r2SCAN gives CaF2 in Fm-3m (+2.25% shear strain between [110] and [001]) a mean distance to the nearest neighbour of 2.338 Å, a shortest distance from F to its first shell of neighbours of 2.338 Å and a longest distance from F to its first shell of neighbours of 2.374 Å.